{"formula": "FeK2P2O7", "sg": "P-42_1m, tetragonal", "xc": "r²SCAN+U", "hull distance [meV/atom]": 0.0, "density [g/cc]": 2.82}
{"formula": "ordered Ba0.5Sr0.5Ga2O4", "sg": "Imm2, orthorhombic", "xc": "r2SCAN meta-GGA", "hull distance [meV/atom]": 0.0, "E_coh per atom [eV per atom]": 5.17, "density [g/cc]": 5.11}
{"formula": "GaNiAgF6", "sg": "P-31c, trigonal", "xc": "r²SCAN+U", "hull distance [meV/atom]": 24, "density [g/cc]": 4.79}
{"formula": "CuSeO4·H2O", "sg": "P-1", "xc": "r2SCAN meta-GGA", "hull distance [meV/atom]": 0.0, "E_coh per atom [eV per atom]": 3.64, "density [g/cc]": 3.86}
{"formula": "Ga2Ge2O7", "sg": "P21/c", "xc": "r2SCAN meta-GGA", "hull distance [meV/atom]": 56, "E_coh per atom [eV per atom]": 4.91, "density [g/cc]": 5.02}
{"formula": "Ba2LaInS5", "sg": "Cmc21", "xc": "r²SCAN+rVV10", "hull distance [meV/atom]": 24, "E_coh per atom [eV per atom]": 5.02, "density [g/cc]": 4.61}
{"formula": "AlAgSiTe4", "sg": "I-4, tetragonal", "xc": "r²SCAN+rVV10", "hull distance [meV/atom]": 0.0, "E_coh per atom [eV per atom]": 3.38, "density [g/cc]": 5.26, "E_form (SOC) [eV per atom]": -0.261}
{"formula": "Zr2NiNaF11", "sg": "C2/m, monoclinic", "xc": "r²SCAN+U", "hull distance [meV/atom]": 8, "density [g/cc]": 3.72}
{"formula": "HgAg2GeS4", "sg": "Pc, monoclinic", "measured": "HgAg2GeS4 (orthorhombic): density 5.629 g/cm³ (X-ray density)", "xc": "r2SCAN meta-GGA", "hull distance [meV/atom]": 0.0, "E_coh per atom [eV per atom]": 3.04, "density [g/cc]": 5.53, "E_form (SOC) [eV per atom]": -0.301}
{"formula": "barium carbonate", "sg": "R3m, rhombohedral", "measured": "BaCO3 (witherite, Pnma): density 4.291 g/cm³ (measured specific gravity)", "xc": "r2SCAN meta-GGA", "hull distance [meV/atom]": 21, "E_coh per atom [eV per atom]": 6.06, "density [g/cc]": 4.38}
{"formula": "PdSr2F6", "sg": "Cmce, orthorhombic", "xc": "r2SCAN meta-GGA", "hull distance [meV/atom]": 1, "E_coh per atom [eV per atom]": 4.74, "density [g/cc]": 4.70}
{"formula": "TaTiCa2O6", "sg": "P2_1/m, monoclinic", "xc": "r²SCAN+U", "hull distance [meV/atom]": 0.0, "density [g/cc]": 5.64, "E_form (SOC) [eV per atom]": -3.392}